Simulation summary

Within r²SCAN+SOC, Nb4TaC2N3 in P-6m2 is found to have a mean atomic volume of 11.1 Å³ per atom.
Within PET-MAD-S 1.6 (machine-learned potential), RbSnAs in P3m1 is found to have an elastic stiffness coefficient c44 of 17.21 GPa, a Voigt-Reuss-Hill Poisson ratio ν_VRH of 0.254, a polycrystalline longitudinal elastic wave velocity v_l of 3.263 km s⁻¹, a v_t (polycrystal) of 1.873 km s⁻¹ and a Θ_D (elastic) of 192.2 K.
hexagonal HfTe in P6̄m2 was studied in PET-OMAD-S (machine-learned potential) (remark: without LO-TO splitting), where its top zone-centre optical mode equals 190 cm^-1.
B19 TiNi in Pmma was studied in r²SCAN, where its density of states N(E) averaged over approximately E_F ± 0.2 eV equals 0.815 states/eV per atom and its average electron speed at the Fermi level equals 3.037 10⁵ m/s.
Within PBE0, Al2SiS in I-42d (+2% uniaxial strain along [100], other dimensions held) is found to have a calculated smallest direct gap of 2.783 eV.
rhombohedral yttrium scandate in R3c was studied in WC, where its calculated smallest direct gap equals 4.525 eV.
Within PET-MAD-S 1.6+D3(BJ) (machine-learned potential), tetragonal LiTaN₂ in I4̄2d (remark: without LO-TO splitting) is found to have a top zone-centre optical mode of 883 cm^-1.
Within PBEsol, CaScRh2 in P4/mmm (on the lattice of CaYRh2) is found to have an electron-phonon resistivity at 300 K of 4.8 μΩ-cm.
Within HSE06, orthorhombic CaPd₂AsP₃ in Imm2 is found to have a heat of formation of -0.61 eV atom⁻¹.
orthorhombic Hg₄CdSSe₄ in Imm2 was studied in r²SCAN, where its heat of formation equals -0.34 eV atom⁻¹.
trigonal GaBNP in P3m1 (pressurized to 4 GPa) was studied in vdW-DF-cx, where its calculated smallest direct gap equals 0.566 eV.
Within HSE06, tetragonal MgAg₂SiTe₄ in I4̄2m (biaxially strained by -1% in the (100) plane) is found to have a calculated smallest direct gap of 1.403 eV, a strain energy per atom of 0.860 meV atom⁻¹ and a mean in-plane stress (negative in compression) of -0.441 GPa.
hexagonal Ti₄AlAsN₂ in P6̄m2 was studied in AM05, where its density of states N(E) averaged over approximately E_F ± 0.2 eV equals 0.467 states/eV per atom.
Li2GeSeTe in P21/m was studied in r²SCAN, where its lowest zone-centre optic mode frequency (negative when imaginary) equals 41.43 cm^-1.
Within PBEsol, BaCdW2O8 in I-4m2 is found to have a heat of formation of -2.16 eV atom⁻¹.
monoclinic Ba₂PbSnSe₃S in Pm (+2% [001] uniaxial strain, lateral dimensions fixed) was studied in PBEsol (remark: doubtful), where its longest Se bond length in the first coordination shell equals 3.309 angstrom.
rhombohedral SrLaNS in R3m was studied in PBEsol, where its mean atomic volume equals 21.8 Å³ per atom.
Within PBEsol, InAl3Sb3As in R3m (remark: without LO-TO splitting) is found to have a top zone-centre optical mode of 347 cm^-1.
Zr2Nb2Zn in I4/mmm was studied in SCAN, where its density of states N(E) averaged over approximately E_F ± 0.2 eV equals 1.010 states/eV per atom.
rhombohedral potassium sodium niobate in R3m was studied in BLYP, where its effective mass of electrons equals 0.78 m_0.
Ba2LaNbO6 in I4/m (+0.8% uniaxial strain along [100]) was studied in HSE06, where its calculated smallest direct gap equals 4.693 eV, its strain energy per atom equals 0.406 meV atom⁻¹ and its applied uniaxial stress (σ > 0 for tension) equals 1.014 GPa.
trigonal Na₂PdC₂ in P3̄m1 was studied in HSE06, where its mean atomic volume equals 18.3 Å³ per atom.
monoclinic HfTeSe in C2/m was studied in r²SCAN+D3(BJ), where its mean atomic volume equals 28.3 Å³ per atom.
orthorhombic Rb₄SnPbAs₄ in I222 was studied in PBEsol (remark: doubtful), where its mean electronic dielectric constant ε_∞ equals 7.607 and its direction-averaged n(0) equals 2.758.